First-principles data

Within PBE0-D3(BJ)//ωB97X-D3(BJ), the gas-phase dissociative ionization e⁻ + SiMe(SH) → SiMe⁺ + SH + 2 e⁻ (remark: not checked against measurements) is found to have a thermochemical threshold Eth(0 K) of 10.87 eV.